## Co7Ga (Fm-3m), Ge substituting for Ga, 1 in 4
r2SCAN results
remark: doubtful
total magnetization of the cell: 47.19 μ_B